Calculated properties

triclinic CoO5ScZr in P-1
functional: r2SCAN+U
ΔE vs. competing phases: 27 meV atom⁻¹

rhombohedral AlCFe3 in R-3m
functional: DFT (r2SCAN)
ΔE vs. competing phases: 118 meV atom⁻¹
DOS at E_F: 0.64 per eV per atom

triclinic C3F18LiP in P-1
functional: r2SCAN+rVV10
ΔE vs. competing phases: 32 meV atom⁻¹

BiCrBPTe6 in P-1
functional: r2SCAN+rVV10
ΔE vs. competing phases: 95 meV atom⁻¹

Pt3Zn5Sn2 in P63/mmc
functional: DFT (r2SCAN)
ΔE vs. competing phases: 27 meV atom⁻¹
cohesive energy: 3.55 eV/atom
DOS at E_F: 0.25 per eV per atom

triclinic O3SScTa in P-1
functional: r2SCAN+rVV10
ΔE vs. competing phases: 59 meV atom⁻¹

MnFeBO4 in Pnma
functional: r2SCAN+U
ΔE vs. competing phases: 40 meV atom⁻¹

trigonal Al6Fe2LiPd3 in P-3m1
functional: DFT (r2SCAN)
ΔE vs. competing phases: 36 meV atom⁻¹
DOS at E_F: 0.45 per eV per atom

rhombohedral BaInNiO4 in R-3
functional: r2SCAN+U
ΔE vs. competing phases: 56 meV atom⁻¹

rhombohedral FeMn2O6Os in R3
functional: r2SCAN+U
remark: with spin-orbit coupling
ΔE vs. competing phases: 42 meV atom⁻¹

triclinic Ag11AlF39Fe3Mg11O3 in P1
functional: DFT (r2SCAN)
ΔE vs. competing phases: 36 meV atom⁻¹
cohesive energy: 4.35 eV/atom

Zn2SnSb2 in C2/m
functional: r2SCAN+rVV10
ΔE vs. competing phases: 25 meV atom⁻¹
DOS at E_F: 0.01 per eV per atom

Fe6Ta4O19 in P-31m
functional: DFT (r2SCAN)
ΔE vs. competing phases: 164 meV atom⁻¹

triclinic BaGeO2 in P-1
functional: DFT (r2SCAN)
ΔE vs. competing phases: 91 meV atom⁻¹
cohesive energy: 5.19 eV/atom

Li8Mn3Si4O15 in Cm
functional: r2SCAN+U
ΔE vs. competing phases: 50 meV atom⁻¹

trigonal K2LiNaNb4O8 in P-3m1
functional: r2SCAN+rVV10
ΔE vs. competing phases: 6 meV atom⁻¹

MoNi2ZnP3 in Pm
functional: r2SCAN+rVV10
ΔE vs. competing phases: 70 meV atom⁻¹
cohesive energy: 4.48 eV/atom
DOS at E_F: 0.35 per eV per atom

tetragonal AgMnPt4 in P4/mmm
functional: DFT (r2SCAN)
remark: with spin-orbit coupling
ΔE vs. competing phases: 41 meV atom⁻¹

trigonal In2O4Zn3 in P-3m1
functional: DFT (r2SCAN)
ΔE vs. competing phases: 13 meV atom⁻¹

Sb4Si2Te3 in P-3m1
functional: r2SCAN+D4
ΔE vs. competing phases: 85 meV atom⁻¹
DOS at E_F: 0.00 per eV per atom

triclinic AlB23Si5 in P1
functional: r2SCAN+rVV10
ΔE vs. competing phases: 19 meV atom⁻¹

MnPdGa in I4mm
functional: DFT (r2SCAN)
ΔE vs. competing phases: 67 meV atom⁻¹
DOS at E_F: 0.26 per eV per atom

hexagonal CuFeLu2O5 in P-6m2
functional: r2SCAN+U
ΔE vs. competing phases: 60 meV atom⁻¹

monoclinic CrInS5Zn2 in Pc
functional: r2SCAN+rVV10
ΔE vs. competing phases: 49 meV atom⁻¹